VSb(PO$_4$)$_2$ (P2$_1$/m, monoclinic) was studied in r2SCAN+U, where its electron band mass equals 5.10 m0. Within DFT (r2SCAN), BaPdAg2In (Imm2) is found to have an average Ba Bader charge of 1.28 e, an average Pd Bader charge of -0.79 e, an average Ag Bader charge of -0.37 e and an average In Bader charge of 0.25 e. Y$_2$PtCu$_3$Al$_4$ (P$\bar{4}$m2, tetragonal) was studied in DFT (r2SCAN), where its orbital-resolved DOS at E$_F$ for Y 4d (eV⁻¹ per Y atom) equals 0.83, its orbital-resolved DOS at E$_F$ for Pt 5d (eV⁻¹ per Pt atom) equals 0.32, its orbital-resolved DOS at E$_F$ for Cu 3d (eV⁻¹ per Cu atom) equals 0.10 and its orbital-resolved DOS at E$_F$ for Al 3p (eV⁻¹ per Al atom) equals 0.39. Within DFT (r2SCAN), La$_5$Ru$_{19}$P$_{12}$ (P$\bar{6}$2m, hexagonal) is found to have a DOS(E$_F$) of 0.48 per eV per atom. Ti$_8$MoSi$_2$ (C2/m, monoclinic) was studied in DFT (r2SCAN), where its Ti 3d electron count per atom (filled states) equals 2.9, its occupied Ti 3d band centre relative to E$_F$ equals -1.40 eV, its Mo 4d electron count per atom (filled states) equals 5.6, its occupied Mo 4d band centre relative to E$_F$ equals -1.85 eV, its Si 3p electron count per atom (filled states) equals 3.3 and its occupied Si 3p band centre relative to E$_F$ equals -3.05 eV. Within DFT (r2SCAN), Sc$_3$Ru$_3$GaGe$_2$ (P$\bar{6}$2m, hexagonal) is found to have a real relative permittivity (n² − k²) at 633 nm of 5.9 and an imaginary dielectric function ε$_2$(633 nm) of 21. Ag2CoBr4 (I-42m) was studied in r2SCAN+U+rVV10, where its distance between the nearest cobalt and bromine atoms equals 2.43 Å and its distance between the nearest silver and bromine atoms equals 2.75 Å. Within DFT (r2SCAN), VCuZn (Cmme, orthorhombic) is found to have a lightness in the CIE L*a*b* color space of 83, a colour parameter a* of -2, a CIELAB b* of 4 and a C*$_{ab}$ of 5.